DFT results

crystal & space group & theory & remark & spin polarisation near the Fermi level [%] \\
\hline
ZrCrAu8 & P4/m & GGA-PBEsol & doubtful & 41.77 \\
T′-La$_{4}$Ni$_{3}$O$_{8}$ & - & r²SCAN & doubtful: two programs disagree under PBEsol & -27.49 \\